Calculated properties

O₂₄P₆TiV₅ (space group No. 1) was studied in r2SCAN+U, where its ⟨q_Bader⟩(Ti) equals 2.47 e, its ⟨q_Bader⟩(V) equals 1.98 e, its ⟨q_Bader⟩(P) equals 3.91 e and its ⟨q_Bader⟩(O) equals -1.49 e.
Within r2SCAN+rVV10, ordered Ba₀.₅Ca₀.₅AgAs (space group No. 164) is found to have an E_f of -0.91 eV/atom.
Within r2SCAN, AuGa₂RhSr (space group No. 129) is found to have a shear modulus of elasticity of 32.8 GPa, an E-modulus of 87.3 GPa, a ν of 0.33, a density ρ of 8.67 g/cm3, a modulus of hydrostatic compression of 85.7 GPa and a universal anisotropy factor AU of 0.25.
CrO₆Rh₂ (space group No. 136) was studied in r2SCAN, where its average Bader volume of Cr equals 6.9 Å3, its average Bader volume of Rh equals 10.6 Å3 and its average Bader volume of O equals 10.4 Å3.
Within r2SCAN, Au₂Ni₄Si₇ (space group No. 12) is found to have a cell volume per atom of 13.8 Å^3/atom.
Cl₈FeLi₆ (space group No. 139) was studied in r2SCAN+U, where its principal component of the electric field gradient at the iron site equals 20.4 ×10²¹ V/m² and its electric field gradient asymmetry η at the iron nucleus equals 0.05.
Cs₂SSe₂V (space group No. 12) was studied in r2SCAN+rVV10, where its mh* (∥ b) equals 2.1 m_0 and its mh at 2° to [001] equals 34 m_0.
C₇H₁₃ClOPdS (space group No. 2) was studied in r2SCAN+rVV10, where its mh* (3° from a) equals 4.8 m_0 and its mh at 3° to [001] equals 30 m_0.